Simulation summary

According to r²SCAN, wurtzite ZnO containing 66.7 at.% magnesium relative to total cations ((0001) film at -1% biaxial strain, one quasi-random Mg32Zn16O48 cell, lowest unconstrained path found for polarization reversal in 48 formula units) (remark: not checked against measurements) has an activation barrier for ferroelectric switching of 60.4 meV per formula unit.

At the r²SCAN level, polar orthorhombic (Pca21) Hf0.5Zr0.5O2 with Zn on 3.12% of the cation sites and compensating vacancies on 1.56% of the O sites (stress-free, one quasi-random Zr16Hf15ZnO63 cell, uniform polarization reversal through the tetragonal structure) (remark: not checked against measurements) shows an activation barrier for ferroelectric switching of 45.9 meV per formula unit, an energy of the switched state relative to the initial state, with the dopant sites unchanged of 10.3 meV per formula unit and a Ps along c (ΔP/2) of 47.7 μC/cm².

At the r²SCAN level, Gd- and F-doped o-ZrO₂ (Pca2₁), Gd on 6.25% of cation sites and F on 3.12% of anion sites (stress-free, one quasi-random Zr30Gd2O62F2 cell, lowest unconstrained path found for polarization reversal in 32 formula units) (remark: not checked against measurements) shows an activation barrier for ferroelectric switching of 34.8 meV per formula unit.

According to HSE06 on r²SCAN+rVV10 geometries, wurtzite GaN with Zn on 4.17% of the cation sites and Zr on 4.17% of the cation sites (stress-free, one quasi-random Ga44Zn2Zr2N48 cell, lowest unconstrained path found for polarization reversal in 48 formula units) (remark: not checked against measurements) has an activation barrier for ferroelectric switching of 106.0 meV per formula unit.